Calculated properties

CdMgTe₂ (100) (No. 31), 11.4 Å slab | HSE06 hybrid DFT | calculated band-gap energy: 2.81 eV